Calculated properties

Pd₂Cu₇ (101̄0) surface (P3̄1m, No. 162), 7.8-Å-thick slab / PBEsol / D(E) averaged from about 0.2 eV below to about 0.2 eV above EF: 0.383 states/eV per atom